First-principles data

optB88-vdW gives Ge₂Si₂C [R3m] (+2.4% (0001) biaxial strain, out-of-plane dimension fixed) an average DOS within approximately ±0.2 eV of the Fermi level of 0.099 states/eV per atom.
DFT-PBEsol gives In2CO [I-42d] an average DOS within approximately ±0.2 eV of the Fermi level of 0.130 states/eV per atom.